Simulation summary

At the rev-vdW-DF2 level, the reaction Al(CH3)F* → Al(CH3)* + F* on Al-terminated NiAl(100) shows a Al-F distance in the transition state (breaking bond) of 2.92 Å, a magnitude of the transition state's imaginary frequency (rigid slab) of 77 cm-1 and a zero-point correction to the forward barrier of -0.02 eV.